Computed values

Within r²SCAN, Al₂CuPd₆ in Fmmm, No. 69 is found to have an average volume per atom of 14.1 Å^3/atom.
Within r2SCAN+U, InCo₄O₈ in C2/m, No. 12 is found to have a mean Co Bader volume of 7.0 Å^3, a mean In Bader volume of 12.7 Å^3 and a mean O Bader volume of 12.3 Å^3.
MnLi₂Na₂O₄ in C2/m, No. 12 was studied in r2SCAN+U, where its calculated direct band gap equals 1.96 eV.
Within r2SCAN+rVV10, C18H24CuN2O12 in P-1 is found to have a mean N Bader volume of 13.1 Å^3, a mean H Bader volume of 4.0 Å^3, a mean Cu Bader volume of 9.5 Å^3, a mean C Bader volume of 8.9 Å^3 and a mean O Bader volume of 16.9 Å^3.
VTiNa₂O₅ in Cmc2₁, No. 36 was studied in r2SCAN+U, where its average Bader charge of Na equals 0.88 e, its average Bader charge of Ti equals 2.33 e, its average Bader charge of V equals 2.12 e and its average Bader charge of O equals -1.24 e.
Co5MnSe8 in F-43m was studied in r²SCAN, where its shear modulus G equals 43.6 GPa, its tensile modulus equals 112 GPa, its lateral contraction ratio ν equals 0.29, its D_calc equals 6.36 g/cm3, its hydrostatic bulk modulus equals 88.3 GPa and its universal anisotropy index (5G_V/GR + KV/KR − 6) equals 0.12.
Al₂Sr₃Si₄ in C2/m, No. 12 was studied in r²SCAN, where its stiffness matrix element C46 equals -1.8 GPa.
Within r²SCAN, AgCo₂Ti₂ in P4/mbm, No. 127 is found to have a lightness in the CIE L*a*b* color space of 78, an a* of -3, a b* of -1 and a C* (CIELAB color) of 3.